| Formula | Case | Theory | Remark | Relaxed Si-H bond length, charge +1 [Å] | ν̃_harm(Si-H), charge state +1 [cm^-1] | Fundamental Si-H stretch frequency (anharmonic), charge state +1 [cm^-1] | Harmonic ω(Si-D) at charge state +1 [cm^-1] | Anharmonic Si-D LVM wavenumber, q = +1 [cm^-1] |
|---|---|---|---|---|---|---|---|---|
| an O vacancy with added H near the interface of amorphous Al2O3 on amorphous SiO2 | 0.5 Å into the amorphous SiO2 from interface 1 | r2SCAN meta-GGA | one site in one model; this method missed its lab check | 1.453 | 2394 | 2334 | 1722 | 1691 |